Relaxed structures from a DFT study of a C vacancy near the interface of SiO2 on 4H-SiC(11-20)

They can include metastable forms and reference structures, such as a clean host or a free molecule. Learned potentials proposed many of the starting structures, and made any amorphous part.

A periodic cell (C79H4O57Si106, charge +1, net moment 1 μB), relaxed in r2SCAN:
246
Lattice="10.6618 0 0 0 10.0772 0 0.455 0.5969 26.1351" pbc="T T T"
C 8.094 2.107 0.519
Si 2.793 0.151 0.608
C 2.816 2.071 0.581
C 4.541 7.071 0.65
C 6.407 9.513 0.609
Si 8.108 0.207 0.705
Si 4.563 5.182 0.707
C 10.039 7.216 0.734
Si 6.332 7.618 0.651
C 1.075 9.508 0.749
Si 1.011 2.627 0.757
Si 6.322 2.719 0.759
C 0.923 4.524 0.771
C 6.328 4.59 0.807
Si 9.912 5.347 0.772
Si 1.164 7.663 0.875
Si 9.012 2.724 2.125
Si 5.437 0.144 2.154
Si 0.112 0.166 2.212
Si 3.69 2.661 2.175
C 3.675 4.543 2.232
C 7.259 7.103 2.216
Si 3.708 7.702 2.233
Si 9.035 7.766 2.222
C 3.664 9.608 2.188
C 9.001 9.653 2.227
C 0.112 2.05 2.257
C 5.454 2.032 2.256
C 9.018 4.615 2.261
Si 1.902 5.155 2.275
Si 7.24 5.218 2.295
C 1.971 7.026 2.363
Si 2.783 0.161 3.726
C 2.787 2.049 3.741
C 8.128 2.082 3.72
C 6.345 9.609 3.729
Si 8.115 0.191 3.751
Si 1.004 2.674 3.786
Si 6.347 2.677 3.774
C 1.008 4.554 3.811
C 6.343 4.566 3.809
Si 4.57 5.183 3.768
Si 9.901 5.207 3.795
C 4.603 7.083 3.759
C 9.902 7.11 3.78
Si 1.023 7.709 3.809
Si 6.369 7.725 3.754
C 1.012 9.601 3.761
Si 0.114 0.166 5.295
Si 5.456 0.165 5.282
C 0.125 2.052 5.328
C 5.463 2.054 5.318
Si 3.685 2.658 5.29
Si 9.011 2.69 5.286
C 3.678 4.552 5.316
C 9.012 4.576 5.328
Si 1.905 5.189 5.327
Si 7.236 5.208 5.327
C 1.913 7.088 5.34
C 7.24 7.108 5.309
Si 3.691 7.702 5.275
Si 9.011 7.729 5.309
C 3.689 9.59 5.27
C 8.988 9.621 5.309
C 8.124 2.07 6.844
Si 6.353 2.694 6.848
Si 4.576 5.188 6.84
C 4.585 7.088 6.808
C 9.9 7.1 6.848
Si 6.354 7.727 6.844
C 0.997 9.598 6.849
Si 2.769 10.167 6.783
Si 8.114 0.181 6.857
C 2.809 2.004 6.862
Si 1.015 2.667 6.867
C 1.024 4.559 6.868
C 6.353 4.58 6.866
Si 9.904 5.202 6.855
Si 1.006 7.711 6.85
C 6.296 9.62 6.869
Si 3.65 7.686 8.289
C 5.467 2.098 8.409
C 10.789 2.07 8.415
Si 3.685 2.694 8.384
Si 9.012 2.702 8.39
C 3.686 4.581 8.384
C 9.022 4.588 8.396
Si 1.907 5.197 8.399
Si 7.247 5.22 8.395
C 1.893 7.1 8.387
C 7.248 7.116 8.38
Si 9.026 7.736 8.387
C 9.017 9.627 8.39
Si 10.797 10.259 8.392
Si 5.483 0.234 8.453
C 2.798 2.1 9.924
C 8.124 2.087 9.935
C 1.032 4.593 9.948
C 6.357 4.61 9.939
Si 4.578 5.231 9.916
Si 9.918 5.227 9.927
C 9.929 7.125 9.922
C 4.57 7.166 9.861
Si 1.042 7.741 9.935
Si 6.37 7.748 9.912
C 1.073 9.637 9.909
C 6.357 9.635 9.949
Si 8.143 10.271 9.931
Si 2.844 0.242 9.99
Si 1.009 2.71 9.96
Si 6.353 2.721 9.962
C 7.281 7.131 11.442
Si 3.706 7.737 11.431
C 5.456 2.094 11.498
C 10.786 2.101 11.521
Si 3.686 2.719 11.462
Si 9.012 2.715 11.476
C 3.706 4.601 11.463
C 9.04 4.603 11.462
Si 1.933 5.232 11.487
Si 7.263 5.234 11.476
C 1.936 7.127 11.462
Si 9.059 7.755 11.465
C 3.705 9.626 11.484
C 9.032 9.644 11.457
Si 5.466 10.281 11.492
Si 10.812 10.284 11.485
C 2.75 2.065 12.931
C 4.659 7.065 12.895
C 8.098 2.072 13.005
C 6.388 4.597 13.028
Si 4.609 5.188 13.018
Si 9.957 5.255 12.983
C 9.961 7.138 13.008
Si 1.081 7.766 13.023
Si 6.396 7.764 12.966
C 1.015 9.644 13.018
C 6.327 9.655 13.009
Si 2.775 10.265 13.022
Si 8.106 10.254 13.005
Si 6.346 2.716 13.062
Si 1.03 2.752 13.08
C 1.089 4.647 13.057
Si 3.867 7.703 14.405
Si 3.582 2.622 14.463
Si 8.987 2.756 14.458
C 9.047 4.635 14.489
Si 7.298 5.324 14.512
C 2.085 7.23 14.537
C 7.272 7.183 14.509
Si 9.031 7.724 14.543
C 3.736 9.545 14.502
C 9.004 9.58 14.482
Si 10.711 10.242 14.53
C 5.37 2.063 14.586
C 10.732 2.061 14.601
C 3.736 4.525 14.6
Si 2.003 5.351 14.614
Si 5.466 10.245 14.609
H 8.511 9.958 15.385
H 2.874 2.104 15.649
O 4.77 7.274 15.731
O 0.97 5.074 15.836
O 3.08 9.489 15.827
O 5.47 2.717 15.899
O 6.445 5.026 15.871
Si 10.025 5.333 15.934
O 9.714 6.945 15.862
O 0.582 9.489 15.874
O 6.213 9.48 15.857
O 8.455 2.36 15.972
O 0.343 2.452 16.009
Si 4.995 4.312 16.014
Si 6.305 7.831 15.99
Si 1.797 8.421 15.981
Si 9.684 2.82 16.963
O 9.605 4.442 17.232
O 4.355 4.642 17.442
O 6.948 7.479 17.436
O 1.661 7.605 17.353
O 9.675 2.068 18.353
Si 7.168 8.116 18.929
Si 4.55 4.276 19.001
Si 1.733 7.782 18.959
O 8.611 8.865 18.973
O 5.858 9.049 19.144
O 3.312 8.021 19.218
O 3.987 2.806 19.27
O 6.119 4.306 19.358
O 0.633 8.908 19.358
O 3.708 10.423 19.612
O 1.399 6.456 19.835
Si 9.31 2.101 19.927
O 3.751 5.31 19.921
Si 4.408 9.016 19.855
Si 9.836 9.197 20.006
Si 3.292 1.737 20.233
O 1.701 1.987 20.239
O 7.756 2.431 20.163
O 7.197 7.073 20.155
O 9.691 0.649 20.474
O 10.16 3.199 20.746
Si 6.871 3.68 20.652
Si 2.46 5.693 20.807
Si 0.987 2.967 21.309
O 7.739 4.848 21.334
O 1.743 4.389 21.415
O 9.718 8.381 21.387
O 4.599 8.64 21.414
Si 7.172 6.332 21.594
O 3.707 1.777 21.793
O 5.798 3.236 21.752
O 3.008 6.611 22.03
O 5.651 6.34 22.163
Si 4.408 7.356 22.38
Si 4.99 2.194 22.66
O 8.104 6.981 22.746
O 1.009 2.279 22.788
Si 8.981 8.334 22.815
O 5.888 0.907 22.98
O 7.985 9.561 23.132
Si 7.18 0.646 23.913
O 8.067 2.01 23.926
O 4.416 7.881 23.907
O 4.528 2.882 24.037
O 10.034 3.76 24.046
O 10.128 8.263 23.964
Si 0.85 3.115 24.158
O 2.213 4.008 24.344
O 7.58 4.547 24.43
Si 8.634 3.29 24.733
Si 3.631 3.655 25.113
Si 3.956 8.341 25.368
Si 10.295 8.969 25.397
O 6.465 10.461 25.378
O 4.309 5.084 25.526
Si 7.76 5.786 25.491
O 7.442 7.41 25.462
O 0.964 9.941 25.522
O 3.864 9.98 25.475
O 9.145 10.105 25.527
O 0.75 2.436 25.634
H 6.002 2.869 25.737
O 9.368 5.642 25.674
O 2.468 7.731 25.698
H 1.905 5.517 26.034

A periodic cell (C79H4O57Si106, charge +2), relaxed in r2SCAN:
246
Lattice="10.6618 0 0 0 10.0772 0 0.455 0.5969 26.1351" pbc="T T T"
C 8.105 2.121 0.515
Si 2.803 0.168 0.605
C 2.826 2.086 0.579
Si 6.342 7.632 0.645
C 6.419 9.527 0.602
Si 8.12 0.222 0.696
Si 1.022 2.642 0.749
Si 6.334 2.733 0.747
Si 4.574 5.197 0.701
C 4.552 7.085 0.655
C 10.051 7.23 0.734
C 1.087 9.521 0.749
C 0.934 4.539 0.769
C 6.338 4.605 0.802
Si 9.922 5.362 0.764
Si 1.175 7.677 0.873
Si 5.452 0.16 2.142
Si 9.022 2.739 2.114
Si 0.122 0.183 2.204
C 5.464 2.047 2.249
Si 3.701 2.678 2.163
C 3.685 4.56 2.232
C 7.27 7.117 2.216
Si 3.719 7.718 2.233
Si 9.046 7.779 2.216
C 3.678 9.623 2.195
C 9.013 9.666 2.224
C 0.121 2.065 2.254
C 9.028 4.629 2.258
Si 1.912 5.171 2.269
Si 7.251 5.232 2.285
C 1.983 7.041 2.366
Si 2.792 0.182 3.719
Si 8.13 0.205 3.741
C 2.795 2.068 3.736
C 8.136 2.096 3.715
Si 6.382 7.738 3.749
C 6.359 9.623 3.722
Si 1.011 2.691 3.776
Si 6.356 2.692 3.759
C 1.017 4.569 3.811
C 6.351 4.581 3.805
Si 4.581 5.205 3.761
Si 9.909 5.22 3.788
C 4.612 7.106 3.773
C 9.914 7.123 3.779
Si 1.032 7.723 3.805
C 1.027 9.617 3.761
Si 0.129 0.182 5.285
Si 5.474 0.181 5.261
C 0.13 2.067 5.324
C 5.466 2.067 5.308
Si 3.696 2.694 5.266
Si 9.014 2.703 5.276
C 3.687 4.581 5.314
C 9.02 4.588 5.327
Si 1.909 5.206 5.322
Si 7.245 5.213 5.319
C 1.922 7.104 5.343
C 7.253 7.111 5.309
Si 3.693 7.719 5.286
Si 9.027 7.736 5.305
C 3.7 9.611 5.299
C 9.013 9.629 5.303
Si 2.747 0.214 6.729
Si 8.142 0.186 6.837
C 2.799 2.066 6.836
C 8.125 2.074 6.836
Si 6.353 2.695 6.833
Si 4.581 5.189 6.843
C 4.588 7.117 6.837
Si 6.376 7.723 6.839
C 6.338 9.614 6.827
Si 1 2.697 6.86
C 1.025 4.582 6.87
C 6.353 4.582 6.865
Si 9.905 5.214 6.854
C 9.917 7.113 6.854
Si 1.026 7.722 6.852
C 1.029 9.614 6.865
Si 5.56 0.206 8.373
C 5.453 2.062 8.394
C 10.785 2.072 8.407
Si 3.68 2.688 8.377
Si 9.005 2.701 8.385
C 3.69 4.573 8.393
C 9.022 4.585 8.393
Si 1.908 5.191 8.405
Si 7.248 5.21 8.396
C 1.916 7.121 8.402
C 7.252 7.108 8.382
Si 3.7 7.572 8.377
Si 9.031 7.731 8.389
C 9.014 9.623 8.382
Si 10.784 10.263 8.392
C 2.79 2.06 9.906
C 8.117 2.071 9.928
C 1.03 4.583 9.948
C 6.359 4.581 9.937
Si 4.585 5.187 9.94
Si 9.91 5.213 9.932
C 4.594 7.112 9.911
C 9.923 7.11 9.925
Si 6.381 7.721 9.921
C 1.015 9.618 9.925
C 6.328 9.614 9.921
Si 8.134 10.259 9.922
Si 0.994 2.699 9.957
Si 6.347 2.694 9.96
Si 1.028 7.723 9.953
Si 2.731 10.289 10.032
C 7.277 7.109 11.448
C 5.446 2.072 11.492
C 10.773 2.086 11.517
Si 3.678 2.689 11.464
Si 8.999 2.699 11.479
C 3.695 4.568 11.469
C 9.033 4.585 11.463
Si 1.924 5.211 11.497
Si 7.257 5.21 11.482
C 1.927 7.107 11.47
Si 3.696 7.705 11.454
Si 9.051 7.735 11.475
C 3.686 9.599 11.451
C 9.001 9.625 11.457
Si 5.449 10.264 11.477
Si 10.772 10.27 11.503
C 2.736 2.041 12.925
C 4.647 7.04 12.909
C 8.086 2.053 13.004
C 6.378 4.576 13.028
Si 4.598 5.161 13.031
Si 9.947 5.236 12.991
C 9.95 7.12 13.013
Si 1.068 7.745 13.037
Si 6.384 7.741 12.973
C 0.994 9.625 13.019
C 6.302 9.633 12.995
Si 2.753 10.245 13.019
Si 8.081 10.236 13.008
Si 1.016 2.734 13.085
Si 6.335 2.696 13.065
C 1.079 4.627 13.06
Si 3.854 7.679 14.42
Si 3.568 2.6 14.466
Si 8.974 2.738 14.464
C 9.035 4.616 14.491
Si 7.287 5.304 14.518
C 2.072 7.21 14.544
C 7.258 7.163 14.513
C 3.721 9.522 14.493
C 8.984 9.562 14.48
Si 10.691 10.225 14.54
C 5.355 2.043 14.583
C 10.72 2.042 14.604
C 3.723 4.502 14.605
Si 1.991 5.33 14.625
Si 9.016 7.705 14.551
Si 5.448 10.226 14.606
H 8.491 9.94 15.386
H 2.853 2.076 15.643
O 4.758 7.26 15.744
O 0.956 5.053 15.841
O 3.051 9.485 15.806
O 6.2 9.463 15.846
O 5.452 2.691 15.897
O 6.433 5 15.87
Si 10.011 5.314 15.944
O 9.703 6.926 15.863
O 0.557 9.464 15.877
O 8.443 2.338 15.973
O 0.329 2.435 16.006
Si 4.983 4.288 16.025
Si 6.294 7.816 16.002
Si 1.779 8.404 15.99
Si 9.672 2.797 16.971
O 9.588 4.42 17.234
O 4.343 4.627 17.446
O 6.949 7.47 17.439
O 1.657 7.591 17.36
O 9.671 2.045 18.356
Si 7.169 8.113 18.935
Si 4.546 4.277 19.012
Si 1.731 7.782 18.97
O 8.612 8.861 18.97
O 5.857 9.044 19.135
O 3.311 8.027 19.213
O 3.988 2.808 19.282
O 6.117 4.314 19.358
O 0.631 8.912 19.352
O 3.717 10.424 19.621
Si 9.306 2.094 19.933
O 3.747 5.318 19.922
O 1.397 6.464 19.853
Si 4.41 9.014 19.856
Si 9.835 9.195 20.006
Si 3.293 1.735 20.242
O 1.701 1.981 20.242
O 7.754 2.434 20.157
O 7.197 7.076 20.165
O 9.682 0.643 20.484
Si 6.873 3.685 20.649
O 10.16 3.195 20.744
Si 2.459 5.694 20.818
Si 0.987 2.965 21.307
O 7.745 4.849 21.334
O 1.744 4.386 21.419
O 9.722 8.373 21.384
O 4.607 8.631 21.412
Si 7.178 6.331 21.602
O 3.705 1.782 21.803
O 5.8 3.242 21.75
O 3.014 6.605 22.044
O 5.659 6.336 22.178
Si 4.416 7.353 22.383
Si 4.994 2.2 22.657
O 1.01 2.28 22.789
O 8.112 6.979 22.757
Si 8.989 8.333 22.814
O 5.895 0.912 22.976
O 7.997 9.563 23.136
Si 7.189 0.653 23.902
O 8.078 2.016 23.923
O 4.427 7.889 23.91
O 4.542 2.888 24.041
O 10.045 3.775 24.047
O 10.14 8.269 23.963
Si 0.858 3.122 24.153
O 2.221 4.016 24.344
O 7.587 4.557 24.428
Si 8.643 3.301 24.721
Si 3.642 3.668 25.104
Si 3.967 8.353 25.365
Si 10.309 8.981 25.389
O 6.477 10.473 25.374
O 4.316 5.097 25.527
Si 7.77 5.8 25.48
O 7.451 7.425 25.461
O 0.982 9.95 25.523
O 3.879 9.992 25.483
O 9.163 10.118 25.526
O 0.758 2.447 25.634
H 6.011 2.878 25.731
O 9.377 5.658 25.67
O 2.481 7.742 25.703
H 1.915 5.53 26.031

A periodic cell (C79H4O57Si106, charge +2), relaxed in HSE06:
246
Lattice="10.6618 0 0 0 10.0772 0 0.455 0.5969 26.1351" pbc="T T T"
C 8.105 2.115 0.54
Si 2.799 0.156 0.623
C 2.829 2.075 0.593
C 6.417 9.521 0.614
Si 8.118 0.213 0.719
Si 4.575 5.189 0.724
C 4.551 7.076 0.668
Si 6.343 7.622 0.664
Si 1.027 2.636 0.763
Si 6.334 2.728 0.769
C 0.936 4.532 0.789
C 6.338 4.597 0.831
Si 9.925 5.355 0.79
C 10.053 7.222 0.752
C 1.08 9.513 0.758
Si 1.176 7.67 0.893
Si 9.023 2.73 2.131
Si 0.124 0.174 2.217
Si 5.453 0.15 2.154
Si 3.702 2.668 2.176
C 7.272 7.11 2.231
Si 3.72 7.71 2.245
Si 9.048 7.772 2.231
C 3.678 9.615 2.209
C 9.015 9.659 2.241
C 5.463 2.037 2.265
C 0.122 2.057 2.266
C 3.686 4.551 2.25
C 9.029 4.62 2.278
Si 1.914 5.162 2.286
Si 7.254 5.226 2.307
C 1.986 7.032 2.383
Si 2.793 0.174 3.731
C 2.795 2.06 3.746
C 8.136 2.089 3.727
C 6.359 9.616 3.732
Si 8.13 0.199 3.754
Si 1.011 2.683 3.786
Si 6.356 2.685 3.771
C 1.018 4.562 3.824
C 6.351 4.573 3.82
Si 4.582 5.198 3.773
Si 9.912 5.214 3.803
C 4.615 7.1 3.783
C 9.917 7.115 3.791
Si 1.034 7.717 3.816
Si 6.384 7.731 3.76
C 1.028 9.61 3.772
Si 0.129 0.176 5.292
Si 5.473 0.176 5.267
C 0.129 2.06 5.33
C 5.465 2.061 5.316
Si 3.695 2.688 5.272
Si 9.015 2.697 5.284
C 3.688 4.575 5.322
C 9.021 4.582 5.336
Si 1.912 5.201 5.33
Si 7.247 5.207 5.328
C 7.256 7.105 5.316
Si 3.695 7.713 5.292
Si 9.028 7.73 5.312
C 3.7 9.605 5.309
C 9.014 9.624 5.31
C 1.925 7.098 5.351
Si 2.747 0.212 6.734
Si 8.14 0.182 6.84
C 2.798 2.061 6.839
C 8.124 2.069 6.839
Si 6.353 2.691 6.836
Si 4.584 5.185 6.845
C 4.592 7.112 6.839
Si 6.378 7.719 6.842
C 6.337 9.61 6.83
Si 1 2.692 6.862
C 1.026 4.578 6.874
C 6.355 4.578 6.87
Si 9.908 5.21 6.859
C 9.92 7.108 6.857
Si 1.028 7.719 6.855
C 1.032 9.61 6.868
Si 5.561 0.205 8.371
C 5.451 2.059 8.393
C 10.784 2.068 8.406
Si 3.68 2.687 8.374
Si 9.006 2.697 8.384
C 3.692 4.573 8.392
C 9.023 4.581 8.393
Si 1.91 5.188 8.405
Si 7.251 5.207 8.396
C 1.919 7.117 8.402
C 7.255 7.104 8.381
Si 3.702 7.553 8.375
Si 9.033 7.727 8.387
C 9.014 9.62 8.38
Si 10.783 10.26 8.39
C 2.789 2.058 9.898
C 8.116 2.068 9.922
C 1.031 4.581 9.944
C 6.361 4.579 9.932
Si 4.589 5.185 9.937
Si 9.912 5.21 9.927
C 4.598 7.109 9.905
C 9.926 7.107 9.919
Si 1.029 7.721 9.948
Si 6.384 7.719 9.916
C 1.016 9.615 9.917
C 6.328 9.611 9.913
Si 8.133 10.257 9.916
Si 0.994 2.696 9.952
Si 6.347 2.692 9.954
Si 2.729 10.29 10.024
C 7.281 7.107 11.439
Si 3.698 7.703 11.445
C 3.687 9.597 11.436
C 9.002 9.623 11.446
C 5.445 2.07 11.481
C 10.772 2.084 11.508
Si 3.677 2.688 11.453
Si 8.998 2.697 11.47
C 3.696 4.567 11.46
C 9.035 4.582 11.453
Si 1.927 5.209 11.489
Si 7.259 5.209 11.474
C 1.93 7.105 11.461
Si 9.053 7.733 11.465
Si 5.448 10.262 11.465
Si 10.772 10.268 11.491
C 2.733 2.039 12.908
C 4.651 7.038 12.894
C 8.085 2.051 12.992
Si 6.334 2.693 13.049
C 1.081 4.625 13.048
C 6.379 4.574 13.015
Si 4.6 5.16 13.019
Si 9.949 5.235 12.977
C 9.955 7.118 12.998
Si 1.072 7.744 13.024
Si 6.386 7.741 12.96
C 0.996 9.623 13.002
C 6.302 9.632 12.979
Si 2.755 10.243 13.002
Si 8.082 10.234 12.992
Si 1.014 2.731 13.072
Si 3.57 2.601 14.444
Si 8.978 2.738 14.448
Si 3.859 7.684 14.402
C 9.036 4.617 14.473
Si 7.287 5.306 14.502
C 2.078 7.212 14.529
C 7.26 7.165 14.498
Si 9.019 7.704 14.531
C 3.716 9.526 14.478
C 8.985 9.561 14.461
Si 10.692 10.225 14.518
C 5.356 2.046 14.565
C 10.723 2.044 14.593
C 3.724 4.502 14.587
Si 1.994 5.332 14.606
Si 5.444 10.228 14.582
H 8.492 9.939 15.366
H 2.862 2.079 15.627
O 4.762 7.271 15.723
O 6.428 5.005 15.849
O 0.959 5.062 15.818
O 9.704 6.926 15.84
O 3.051 9.49 15.773
O 6.202 9.469 15.818
O 5.461 2.691 15.859
Si 10.016 5.318 15.919
O 0.56 9.463 15.85
O 8.457 2.342 15.959
O 0.332 2.444 15.972
Si 4.987 4.282 16.004
Si 6.296 7.825 15.984
Si 1.784 8.411 15.972
Si 9.686 2.809 16.947
O 9.597 4.428 17.208
O 4.352 4.605 17.428
O 6.942 7.494 17.425
O 1.666 7.619 17.35
O 9.697 2.072 18.338
Si 7.157 8.119 18.928
Si 4.537 4.284 19
Si 1.717 7.801 18.962
O 8.596 8.869 18.977
O 5.842 9.037 19.142
O 3.287 8.058 19.228
O 3.974 2.825 19.292
O 0.607 8.917 19.34
O 6.101 4.326 19.366
O 3.734 10.448 19.625
O 1.386 6.48 19.838
Si 9.316 2.119 19.91
O 3.728 5.34 19.882
Si 4.4 9.029 19.865
Si 9.82 9.212 20.003
O 7.768 2.472 20.122
O 7.193 7.075 20.147
Si 3.3 1.748 20.257
O 1.709 1.983 20.267
O 9.67 0.665 20.456
Si 6.874 3.7 20.644
O 10.17 3.206 20.735
Si 2.454 5.711 20.795
Si 0.992 2.983 21.311
O 7.732 4.867 21.334
O 1.747 4.404 21.402
O 9.723 8.418 21.397
O 4.589 8.652 21.422
Si 7.173 6.351 21.592
O 3.723 1.791 21.812
O 5.825 3.229 21.754
O 3.015 6.613 22.022
O 5.657 6.367 22.17
Si 4.404 7.367 22.383
Si 5.008 2.208 22.671
O 8.109 7.004 22.737
O 1.012 2.314 22.797
Si 8.989 8.352 22.822
O 5.902 0.926 23.013
O 7.996 9.574 23.164
Si 7.194 0.659 23.936
O 4.401 7.883 23.916
O 8.086 2.015 23.963
O 4.544 2.907 24.045
O 10.132 8.274 23.978
O 10.046 3.774 24.081
Si 0.861 3.132 24.172
O 2.222 4.021 24.374
O 7.592 4.55 24.465
Si 8.649 3.299 24.758
Si 3.646 3.665 25.122
Si 3.96 8.343 25.378
Si 10.307 8.974 25.408
O 6.486 10.473 25.405
Si 7.772 5.789 25.516
O 7.45 7.408 25.486
O 3.877 9.979 25.505
O 0.767 2.445 25.646
O 4.319 5.087 25.555
O 0.976 9.943 25.553
O 9.161 10.107 25.553
H 6.01 2.881 25.748
O 9.377 5.647 25.702
O 2.478 7.736 25.725
H 1.915 5.526 26.051

A periodic cell (C79H4O57Si106, charge +1, net moment 1 μB), relaxed in HSE06:
246
Lattice="10.6618 0 0 0 10.0772 0 0.455 0.5969 26.1351" pbc="T T T"
C 8.118 2.127 0.54
Si 2.814 0.165 0.624
C 2.84 2.088 0.593
C 6.43 9.533 0.614
Si 8.133 0.224 0.723
Si 4.584 5.201 0.732
C 4.562 7.089 0.672
Si 6.354 7.634 0.67
Si 1.038 2.647 0.771
Si 6.345 2.74 0.774
C 0.947 4.543 0.792
C 6.348 4.609 0.833
Si 9.935 5.366 0.798
C 10.063 7.233 0.754
C 1.094 9.525 0.759
Si 1.187 7.682 0.901
Si 9.034 2.741 2.138
Si 0.141 0.184 2.226
Si 5.468 0.162 2.154
Si 3.712 2.681 2.182
C 7.283 7.121 2.232
Si 9.059 7.784 2.239
C 3.692 9.629 2.2
C 9.033 9.67 2.238
C 5.474 2.049 2.262
C 0.133 2.068 2.268
C 3.696 4.565 2.254
C 9.039 4.632 2.28
Si 1.923 5.174 2.295
Si 7.263 5.238 2.315
Si 3.731 7.725 2.256
C 1.996 7.044 2.388
Si 2.813 0.186 3.735
C 2.807 2.076 3.742
C 8.147 2.101 3.724
C 6.381 9.63 3.719
Si 8.153 0.209 3.758
Si 1.024 2.693 3.793
Si 6.366 2.697 3.775
C 1.026 4.574 3.828
C 6.359 4.586 3.82
Si 4.591 5.217 3.785
Si 9.92 5.225 3.811
C 4.624 7.116 3.793
C 9.925 7.127 3.794
Si 1.046 7.73 3.828
Si 6.393 7.746 3.767
C 1.048 9.621 3.772
Si 0.17 0.181 5.312
Si 5.49 0.185 5.255
C 0.14 2.067 5.328
C 5.473 2.075 5.31
Si 3.703 2.711 5.277
Si 9.026 2.705 5.287
C 3.698 4.601 5.328
C 9.025 4.592 5.337
Si 1.918 5.214 5.341
Si 7.25 5.224 5.335
C 7.256 7.119 5.32
Si 3.702 7.737 5.314
Si 9.034 7.743 5.321
C 3.719 9.624 5.278
C 9.045 9.635 5.309
C 1.931 7.11 5.359
Si 2.868 0.233 6.782
Si 8.148 0.186 6.832
C 2.805 2.094 6.821
C 8.129 2.077 6.831
Si 6.357 2.712 6.836
C 6.367 9.624 6.801
Si 1.013 2.695 6.86
C 1.025 4.579 6.874
C 6.35 4.601 6.868
Si 4.573 5.225 6.872
Si 9.913 5.217 6.864
C 9.923 7.117 6.859
C 4.564 7.161 6.89
Si 1.04 7.729 6.874
Si 6.364 7.739 6.851
C 1.093 9.622 6.886
Si 5.476 0.228 8.287
C 5.464 2.09 8.377
C 10.786 2.059 8.398
Si 3.683 2.686 8.368
Si 9.009 2.691 8.38
C 3.683 4.572 8.4
C 9.019 4.578 8.39
Si 1.905 5.185 8.412
Si 7.246 5.211 8.399
C 1.89 7.087 8.417
C 7.247 7.107 8.382
Si 9.025 7.726 8.389
C 9.015 9.617 8.372
Si 10.795 10.248 8.391
Si 3.645 7.67 8.463
C 2.796 1.986 9.872
C 8.111 2.058 9.914
Si 1.007 2.658 9.944
Si 6.343 2.686 9.94
C 1.026 4.55 9.946
C 6.355 4.571 9.932
Si 4.579 5.178 9.94
Si 9.908 5.191 9.927
C 4.588 7.078 9.933
C 9.906 7.086 9.925
Si 6.356 7.72 9.91
C 0.98 9.592 9.936
C 6.279 9.614 9.867
Si 8.1 10.246 9.895
Si 1.004 7.703 9.951
Si 2.747 10.156 9.973
Si 3.663 2.645 11.428
C 7.262 7.099 11.437
C 8.972 9.608 11.437
Si 5.427 10.241 11.444
C 5.438 2.05 11.469
C 10.762 2.063 11.503
Si 8.991 2.678 11.461
C 3.683 4.532 11.457
C 9.023 4.565 11.453
Si 1.919 5.186 11.484
Si 7.247 5.198 11.467
C 1.917 7.082 11.465
Si 3.691 7.682 11.459
Si 9.032 7.72 11.461
C 3.672 9.57 11.471
Si 10.751 10.246 11.481
C 2.72 2.015 12.9
C 4.637 7.009 12.911
C 8.073 2.032 12.987
Si 6.321 2.673 13.034
C 1.068 4.604 13.048
C 6.368 4.555 13.012
Si 4.585 5.132 13.012
Si 9.937 5.216 12.97
C 9.938 7.1 12.997
Si 1.057 7.725 13.02
Si 6.368 7.723 12.956
C 0.976 9.602 13.002
C 6.285 9.614 12.97
Si 2.739 10.218 13.001
Si 8.063 10.213 12.981
Si 1.002 2.708 13.061
Si 3.555 2.578 14.429
Si 8.965 2.718 14.439
Si 3.845 7.665 14.408
C 9.022 4.598 14.47
Si 7.272 5.287 14.494
C 7.246 7.147 14.497
C 2.062 7.192 14.534
Si 9.005 7.687 14.524
C 3.695 9.508 14.487
C 8.968 9.543 14.456
Si 10.676 10.204 14.509
C 5.343 2.028 14.554
C 10.709 2.024 14.586
C 3.709 4.477 14.586
Si 1.98 5.311 14.6
Si 5.426 10.209 14.568
H 8.473 9.922 15.358
H 2.855 2.053 15.616
O 4.748 7.257 15.737
O 0.945 5.045 15.819
O 6.415 4.988 15.847
O 9.688 6.909 15.839
O 0.545 9.448 15.849
O 3.042 9.463 15.791
O 6.189 9.456 15.81
O 5.456 2.671 15.851
Si 10.002 5.302 15.909
O 8.447 2.325 15.957
O 0.323 2.426 15.968
Si 4.976 4.259 15.991
Si 6.284 7.813 15.975
Si 1.767 8.394 15.967
Si 9.678 2.796 16.936
O 9.586 4.414 17.205
O 4.348 4.583 17.422
O 6.935 7.494 17.424
O 1.648 7.607 17.355
O 9.693 2.066 18.335
Si 7.154 8.121 18.921
Si 4.539 4.284 18.994
Si 1.71 7.804 18.958
O 8.592 8.875 18.979
O 5.839 9.041 19.143
O 3.282 8.061 19.225
O 3.988 2.825 19.309
O 0.605 8.925 19.341
O 6.101 4.339 19.367
O 3.73 10.449 19.631
O 1.383 6.489 19.848
Si 9.317 2.125 19.905
O 3.724 5.342 19.87
Si 4.396 9.029 19.864
Si 9.818 9.218 20.003
O 7.77 2.484 20.123
O 7.193 7.083 20.146
Si 3.306 1.75 20.268
O 1.716 1.987 20.276
O 9.666 0.67 20.458
Si 6.876 3.712 20.643
O 10.175 3.208 20.731
Si 2.457 5.716 20.793
Si 0.994 2.988 21.315
O 7.736 4.878 21.333
O 1.749 4.409 21.399
O 9.728 8.425 21.398
O 4.586 8.652 21.421
Si 7.177 6.362 21.593
O 3.732 1.79 21.822
O 5.825 3.241 21.751
O 3.022 6.612 22.022
O 5.662 6.374 22.172
Si 4.408 7.372 22.389
Si 5.017 2.219 22.677
O 8.114 7.018 22.735
O 1.016 2.324 22.801
Si 8.997 8.364 22.826
O 5.919 0.942 23.013
O 8.007 9.589 23.158
Si 7.211 0.675 23.94
O 4.403 7.89 23.918
O 8.101 2.033 23.961
O 4.554 2.923 24.046
O 10.141 8.287 23.979
O 10.057 3.789 24.081
Si 0.872 3.147 24.177
O 2.236 4.032 24.367
O 7.606 4.566 24.465
Si 8.662 3.314 24.767
Si 3.656 3.678 25.13
Si 3.97 8.354 25.386
Si 10.317 8.986 25.414
O 6.5 10.484 25.402
Si 7.782 5.801 25.524
O 7.459 7.42 25.487
O 3.885 9.991 25.497
O 9.168 10.12 25.548
O 0.778 2.46 25.648
O 4.33 5.101 25.556
O 0.983 9.958 25.555
H 6.026 2.897 25.747
O 9.389 5.659 25.705
O 2.486 7.748 25.727
H 1.927 5.539 26.056
